Simulation summary

An N atom (in C8H20N2OTa; bonded to 2 C and Ta) of the adsorbed product of the step O-Ta(NtBu)(NEt2)2* + H2O → O-Ta(NtBu)(NEt2)(OH)* + HNEt2 (earlier: Ta(NtBu)(NEt2)3 binds at O-H and loses NEt2 as HNEt2) on OH-terminated amorphous Ta₂O₅ (4.7 OH nm⁻²) (coverage 0.79 per nm²) was studied in r²SCAN+rVV10 (remark: one small patch, and a learned potential made the glass; the surface is metastable, as it has a lower form; the product may have lower forms), where its min. N-C bond distance equals 1.46 angstrom, its N-C bond length (max) equals 1.47 angstrom, its d_N-Ta equals 1.95 angstrom and its height h above the top non-H atom of the adsorbate-free slab equals 0.9 angstrom.